{"formula": "amorphous SiO₂ surface with 4.1 OH groups per nm²", "case": "band of the bend of CH bonded to two C and Hf (the 5th highest in wavenumber of 6 such; 2 modes per cell) at the reacting site before the step O-H* + (O)2Hf(C5H5)(NMe2)* → (O)3Hf(C5H5)* + HNMe2 (earlier: HfCp(NMe2)3 binds at O-H and loses NMe2 as HNMe2, then the grafted group loses NMe2 as HNMe2 to another O-H), 1.5 nm² cell", "xc": "r²SCAN+rVV10", "remark": "such values missed their lab check in r2SCAN+rVV10; one small patch, and a learned potential made the glass", "minimum harmonic wavenumber among the band's modes [1/cm]": 909, "highest harmonic normal-mode frequency within the band [1/cm]": 923}
{"formula": "hydroxylated α-Al₂O₃(0001) with a bridging OH density of 15.3 nm⁻²", "case": "band of the umbrella of CH3 bonded to Al (2 modes per cell) at the reacting site after the step O-SiMe3* + AlMe3 → O-AlMe2* + SiMe4 (earlier: SiMe3(NMe2) binds at O-H and loses NMe2 as HNMe2), 1.4 nm² cell", "xc": "r²SCAN+rVV10", "remark": "such values missed their lab check in r2SCAN+rVV10; the product may have lower forms", "minimum harmonic wavenumber among the band's modes [1/cm]": 1208, "highest harmonic normal-mode frequency within the band [1/cm]": 1221, "harmonic frequency (E ⊥ surface) [1/cm]": 1220, "harmonic wavenumber ν̃ probed by an in-plane electric field [1/cm]": 1209}
{"formula": "pristine Ru(0001)", "case": "band of the W-C stretch of C bonded to O and W (2 modes per cell) at the reacting site after the step W(CO)6 → W(CO)5* + CO*, 1.0 nm² cell", "xc": "r²SCAN+rVV10", "remark": "such values missed their lab check in r2SCAN+rVV10; the product may have lower forms", "minimum harmonic wavenumber among the band's modes [1/cm]": 389, "highest harmonic normal-mode frequency within the band [1/cm]": 411}
{"formula": "silicon (100)-(2×1) surface with one NH₂ group and one hydrogen atom per dimer and the groups lined up on one side of the row", "case": "band of the antisymmetric C-H stretch of CH3 bonded to N (the higher in wavenumber of 2 such; 3 modes per cell) at the reacting site after the step N-H* + Hf(NEtMe)4 → N-Hf(NEtMe)3* + HNEtMe, 1.2 nm² cell", "xc": "r²SCAN+rVV10", "remark": "the product may have lower forms", "minimum harmonic wavenumber among the band's modes [1/cm]": 3047, "highest harmonic normal-mode frequency within the band [1/cm]": 3078, "harmonic frequency (E ⊥ surface) [1/cm]": 3066, "harmonic wavenumber ν̃ probed by an in-plane electric field [1/cm]": 3056}
{"formula": "β-Si₃N₄(0001) (NH₂: 6.0 nm⁻², NH: 6.0 nm⁻²)", "case": "band of the scissor of NH2 bonded to Si (2 modes per cell) at the reacting site after the step N-H* + SiPh(OMe)3 → N-SiPh(OMe)2* + MeOH, 1.5 nm² cell", "xc": "r²SCAN+rVV10", "remark": "such values missed their lab check in r2SCAN+rVV10; the product may have lower forms", "minimum harmonic wavenumber among the band's modes [1/cm]": 1522, "highest harmonic normal-mode frequency within the band [1/cm]": 1528}
{"formula": "pristine Cu(110)", "case": "band of the antisymmetric deformation of CH3 bonded to N (4 modes per cell) at the reacting site after the step SiMe3(NMe2) → SiMe3* + NMe2*, 1.1 nm² cell", "xc": "r²SCAN+rVV10", "remark": "such values missed their lab check in r2SCAN+rVV10; the product may have lower forms", "minimum harmonic wavenumber among the band's modes [1/cm]": 1438, "highest harmonic normal-mode frequency within the band [1/cm]": 1490}
{"formula": "pristine Ir(111)", "case": "band of the symmetric C-H stretch of CH3 bonded to Si (2 modes per cell) at the reacting site after the step SiMe3* → SiMe2* + Me* (earlier: SiMe3(NMe2) dissociates at its bond to NMe2), 1.0 nm² cell", "xc": "r²SCAN+rVV10", "remark": "such values missed their lab check in r2SCAN+rVV10; the product may have lower forms", "minimum harmonic wavenumber among the band's modes [1/cm]": 2971, "highest harmonic normal-mode frequency within the band [1/cm]": 2981}
{"formula": "pristine Mo(110)", "case": "band of the symmetric Mo-N stretch of NH2 bonded to two Mo (2 modes per cell) at the reacting site after the step N2H4 → NH2* + NH2* (N2H4 dissociates at its N-N bond), 1.1 nm² cell", "xc": "r²SCAN+rVV10", "remark": "such values missed their lab check in r2SCAN+rVV10; the product may have lower forms", "minimum harmonic wavenumber among the band's modes [1/cm]": 499, "highest harmonic normal-mode frequency within the band [1/cm]": 513}
{"formula": "Si0.5Ge0.5(100), with OH on each dimer's Si and H on its Ge, on alternate sides of the row", "case": "band of the bend of GeH bonded to Ge and two Si (2 modes per cell) at the reacting site before the step O-H* + Hf(NMe2)4 → O-Hf(NMe2)3* + HNMe2, 1.2 nm² cell", "xc": "r²SCAN+rVV10", "remark": "one random arrangement of the alloy", "minimum harmonic wavenumber among the band's modes [1/cm]": 548, "highest harmonic normal-mode frequency within the band [1/cm]": 566}
{"formula": "bare W(110)", "case": "band of the skeletal bend at C bonded to O, Ru and two W (mixed with the symmetric Ru-C stretch of CH2 bonded to C and Ru; 2 modes per cell) at the reacting site after the step Ru(dmbd)(CO)3 → Ru(dmbd)(CO)2* + CO* (dmbd = 2,3-dimethylbutadiene), 1.1 nm² cell", "xc": "r²SCAN+rVV10", "remark": "such values missed their lab check in r2SCAN+rVV10; the product may have lower forms", "minimum harmonic wavenumber among the band's modes [1/cm]": 374, "highest harmonic normal-mode frequency within the band [1/cm]": 383}
{"formula": "germanium (100)-(2×1) surface with one SH group and one hydrogen atom per dimer and the groups lined up on one side of the row", "case": "band of the bend of GeH bonded to three Ge (8 modes per cell) at the reacting site before the step S-H* + HfCl4 → S-HfCl3* + HCl, 1.3 nm² cell", "xc": "r²SCAN+rVV10", "minimum harmonic wavenumber among the band's modes [1/cm]": 534, "highest harmonic normal-mode frequency within the band [1/cm]": 555}
{"formula": "bare AlN(10-10) surface with no adsorbates", "case": "band of the antisymmetric C-H stretch of CH3 bonded to N (mixed with the C-H stretch of CH3 bonded to N; the 3rd highest in wavenumber of 3 such; 2 modes per cell) at the reacting site after the step Hf(NMe2)4 → Hf(NMe2)3* + NMe2*, 0.9 nm² cell", "xc": "r²SCAN+rVV10", "remark": "the product may have lower forms", "minimum harmonic wavenumber among the band's modes [1/cm]": 2945, "highest harmonic normal-mode frequency within the band [1/cm]": 2960, "harmonic frequency (E ⊥ surface) [1/cm]": 2959, "harmonic wavenumber ν̃ probed by an in-plane electric field [1/cm]": 2948}
{"formula": "OH-terminated 4H-SiC(0001) (one OH per surface Si atom)", "case": "band of the O-H stretch of hydrogen-bonded OH bonded to Si (11 modes per cell) at the reacting site before the step O-H* + HfCl4 → O-HfCl3* + HCl, 1.0 nm² cell", "xc": "r²SCAN+rVV10", "remark": "an idealized termination", "minimum harmonic wavenumber among the band's modes [1/cm]": 3634, "highest harmonic normal-mode frequency within the band [1/cm]": 3663, "harmonic frequency (E ⊥ surface) [1/cm]": 3637, "harmonic wavenumber ν̃ probed by an in-plane electric field [1/cm]": 3642}